Task: estimate the r2SCAN+rVV10 result for Cu2SiTe3 in Imm2.
Answer: net spin moment 0.00 Bohr magnetons per atom

Q: What does DFT-r2SCAN give for rock-salt sodium fluoride in Fm-3m?
A: The net spin moment is 0.00 Bohr magnetons per atom.

Task: estimate the DFT-r2SCAN result for Li3PdSi in P63/mmc.
Answer: net spin moment 0.00 Bohr magnetons per atom

Q: What does r2SCAN+rVV10 give for Y3AlBr3 in Pm-3m?
A: The net spin moment is 0.00 Bohr magnetons per atom.

Task: estimate the vdW-DF3-opt2 result for K2NaGaP2 in Ibam.
Answer: net spin moment 0.00 Bohr magnetons per atom

Task: estimate the r2SCAN+rVV10 result for CaMn2Sb2 in P-3m1.
Answer: net spin moment 0.00 Bohr magnetons per atom

Task: estimate the DFT-r2SCAN result for TbWC2 in Pnma (remark: 4f moments left out).
Answer: net spin moment 0.00 Bohr magnetons per atom

Task: estimate the DFT-r2SCAN result for Na2ZnO2 in P2_1/c.
Answer: net spin moment 0.00 Bohr magnetons per atom

Task: estimate the DFT-HSE06 result for Cs4ZnSbCl3 in Pmn2_1.
Answer: net spin moment 0.00 Bohr magnetons per atom

Q: What does DFT-r2SCAN give for YbClF in P4/nmm?
A: The net spin moment is 0.00 Bohr magnetons per atom.

Task: estimate the DFT-r2SCAN result for beta-V2O5 in P21/m.
Answer: net spin moment 0.00 Bohr magnetons per atom

Task: estimate the DFT-r2SCAN result for SrPtRh2O6 in C2/m.
Answer: net spin moment 0.00 Bohr magnetons per atom